Calculated properties

ScYSb [P4/nmm]; WC; bulk modulus K: 78 GPa
LaKF4 [P4/mmm]; GGA-PBEsol; bulk modulus K: 58 GPa
AlGeS3 [P-31m], on the lattice of InGeS3; PET-OMAD-S+D3(BJ) (machine-learned potential) (remark: doubtful: a control may not isolate what it is meant to, or may not be quite as described); bulk modulus K: 25 GPa
Cd8IrCu3 [Pm-3m]; BEEF-vdW; bulk modulus K: 50 GPa
Ni2PdB [Cmcm]; MACE-MPA-0 (machine-learned potential); bulk modulus K: 202 GPa
GaCo2AgTe4 [I-42m]; SevenNet-0 (machine-learned potential) (remark: not the ground state); bulk modulus K: 50 GPa
Cu6RhNi [P4/mmm]; PET-OMat-S (machine-learned potential); bulk modulus K: 163 GPa
Pb2Li2Se3 [C2/m]; optB88-vdW; bulk modulus K: 26 GPa